Cs2KLa3Te5Se (P1) was studied in PBEsol, where its volume equals 39.5 Å³/atom.